Crystal  Symmetry  System  Theory  Remark  Result
ZnHfN2  I-42d  +2.4% biaxial strain in the (001) plane  GW (G0W0 from HSE06)  -  calculated bandgap energy 3.44 eV
Be$_{4}$CdZn$_{3}$S$_{8}$  P3m1  -  PET-MAD-S 1.6 (machine-learned potential)  -  incompressibility 80 GPa
Y$_{2}$Sc$_{2}$Se$_{3}$S  Pm  (001) plane strained biaxially by -3%, remaining dimensions unchanged  r²SCAN  without LO-TO splitting  highest phonon wavenumber at q = 0 (without LO–TO splitting) 352 cm-1
CuPd$_{2}$In$_{3}$  P4/mmm  -  PBEsol  -  calculated bandgap energy 0.00 eV